Calculated properties

Calculations on Al<sub>14</sub>SiTa<sub>2</sub>Zn<sub>3</sub> in R-3m, no. 166 with r²SCAN yield a mean interband contribution to Im ε between 800 and 2500 nm of 105.3, a mean absorption cross section per unit volume of a small sphere in water at wavelengths from 700 to 1350 nm of 1.7 μm² per μm³ and a mean absorption cross section per unit volume of a small sphere in water at wavelengths from 400 to 700 nm of 7.1 μm² per μm³. Calculations on InS<sub>2</sub>Sn in P4/mmm, no. 123 with r2SCAN+rVV10 yield a mean interband contribution to Im ε between 800 and 2500 nm of 15.4, a mean absorption cross section per unit volume of a small sphere in water at wavelengths from 700 to 1350 nm of 6.7 μm² per μm³ and a mean absorption cross section per unit volume of a small sphere in water at wavelengths from 400 to 700 nm of 13.2 μm² per μm³. Calculations on CuP<sub>5</sub>S<sub>3</sub>Y<sub>8</sub> in P6<sub>3</sub>/mmc, no. 194 with r²SCAN yield a mean interband contribution to Im ε between 800 and 2500 nm of 9.2, a mean absorption cross section per unit volume of a small sphere in water at wavelengths from 700 to 1350 nm of 18.0 μm² per μm³ and a mean absorption cross section per unit volume of a small sphere in water at wavelengths from 400 to 700 nm of 16.0 μm² per μm³. Calculations on La<sub>3</sub>Li<sub>4</sub>Pt<sub>4</sub> in Immm, no. 71 with r²SCAN yield a mean interband contribution to Im ε between 800 and 2500 nm of 34.8, a mean absorption cross section per unit volume of a small sphere in water at wavelengths from 700 to 1350 nm of 7.0 μm² per μm³ and a mean absorption cross section per unit volume of a small sphere in water at wavelengths from 400 to 700 nm of 18.8 μm² per μm³. With r²SCAN, we obtain for Al<sub>14</sub>GeTa<sub>2</sub>Zn<sub>3</sub> in R-3m, no. 166 a mean interband contribution to Im ε between 800 and 2500 nm of 128.0, a mean absorption cross section per unit volume of a small sphere in water at wavelengths from 700 to 1350 nm of 1.3 μm² per μm³ and a mean absorption cross section per unit volume of a small sphere in water at wavelengths from 400 to 700 nm of 6.0 μm² per μm³. Calculations on N<sub>5</sub>Nb<sub>4</sub> in I4/m, no. 87 with r²SCAN yield a mean interband contribution to Im ε between 800 and 2500 nm of 16.5, a mean absorption cross section per unit volume of a small sphere in water at wavelengths from 700 to 1350 nm of 3.0 μm² per μm³ and a mean absorption cross section per unit volume of a small sphere in water at wavelengths from 400 to 700 nm of 25.4 μm² per μm³. Calculations on AlHf<sub>3</sub>S<sub>6</sub> in C2/m, no. 12 with r2SCAN+rVV10 yield a mean interband contribution to Im ε between 800 and 2500 nm of 13.0, a mean absorption cross section per unit volume of a small sphere in water at wavelengths from 700 to 1350 nm of 15.2 μm² per μm³ and a mean absorption cross section per unit volume of a small sphere in water at wavelengths from 400 to 700 nm of 13.9 μm² per μm³. With r²SCAN, we obtain for Al<sub>2</sub>Cu<sub>3</sub> in P-3m1, no. 164 a mean interband contribution to Im ε between 800 and 2500 nm of 24.5, a mean absorption cross section per unit volume of a small sphere in water at wavelengths from 700 to 1350 nm of 3.8 μm² per μm³ and a mean absorption cross section per unit volume of a small sphere in water at wavelengths from 400 to 700 nm of 20.5 μm² per μm³.